First-principles data

orthorhombic Cs₄CoO₂I in No. 65 by DFT (r2SCAN) -> volume 43.3 Å³/atom